First-principles data

* clean Si(001)-2×1, band of the wag of SiH2 bonded to Ge and Si (mixed with the twist of SiH2 bonded to Ge and Si; one mode per cell) at the reacting site after the step Si2H6(g) → Si2H5* + H* (at the two atoms of one dimer (bare Si and bare Ge)), 2.4 nm² cell: r²SCAN+rVV10 (remark: the product may have lower forms) harmonic vibrational wavenumber ν̃ 641 cm⁻¹
* bare α-quartz SiO2(0001), closed by siloxane bridges, band of the wag of CH2 bonded to C and N (mixed with the umbrella of CH3 bonded to C; 4 modes per cell) at the reacting site after the step Hf(NEtMe)4 → Hf(NEtMe)3* + NEtMe*, 1.4 nm² cell: r²SCAN+rVV10 (remark: such values missed their lab check in r2SCAN+rVV10; the product may have lower forms) ω_harm (intensity-weighted mean) 1370 cm⁻¹, harmonic freq. (deuterated, H → D) 1036 cm⁻¹